r²SCAN predicts that Al$_{5}$Pt (P-3m1) (at the lattice parameters of NiAl$_{5}$) has a density of states within about 0.2 eV of the Fermi energy of 0.327 states/eV per atom, a G$_{VRH}$ of 57.99 GPa, an E$_{Hill}$ of 154.4 GPa, a second-order elastic constant C$_{11}$ of 236.1 GPa, a second-order elastic constant C$_{12}$ of 122.4 GPa and a second-order elastic constant C$_{13}$ of 95.87 GPa.